First-principles data

detailed balance with unit sticking on r2SCAN+rVV10//rev-vdW-DF2 predicts that NO adsorbed on the (111) facet of NiSi2 with Si as the terminating layer (remark: the same calculation in rev-vdW-DF2 missed its lab check on binding energies; the surface itself rearranges) has a log10 of the thermal desorption rate constant k_des in s⁻¹ at 200 °C of 2.7, a log10 of the thermal desorption rate constant k_des in s⁻¹ at 300 °C of 5.2 and a log10 of the thermal desorption rate constant k_des in s⁻¹ at 400 °C of 7.0.
detailed balance with unit sticking on rev-vdW-DF2 gives CH3NCH2 adsorbed on Mo(111) (remark: this method missed its lab check on binding energies) a log10 of the thermal desorption rate constant k_des in s⁻¹ at 200 °C of -6.8, a log10 of the thermal desorption rate constant k_des in s⁻¹ at 300 °C of -2.6 and a log10 of the thermal desorption rate constant k_des in s⁻¹ at 400 °C of 0.3.
detailed balance with unit sticking on rev-vdW-DF2 predicts that the NiI2 adsorbate on the Ni/Si-terminated NiSi(111) facet (remark: this method missed its lab check on binding energies; some starts fell apart, so it may be short-lived) has a log10 of the thermal desorption rate constant k_des in s⁻¹ at 200 °C of -27.4, a log10 of the thermal desorption rate constant k_des in s⁻¹ at 300 °C of -19.6 and a log10 of the thermal desorption rate constant k_des in s⁻¹ at 400 °C of -14.2.
detailed balance with unit sticking on r2SCAN+rVV10//rev-vdW-DF2 gives SiI2 on Si-terminated RhSi(011) in the MnP structure, indexed with b < a < c (remark: the same calculation in rev-vdW-DF2 missed its lab check on binding energies; some starts fell apart, so it may be short-lived) a log10 of the thermal desorption rate constant k_des in s⁻¹ at 200 °C of -17.8, a log10 of the thermal desorption rate constant k_des in s⁻¹ at 300 °C of -11.8 and a log10 of the thermal desorption rate constant k_des in s⁻¹ at 400 °C of -7.5.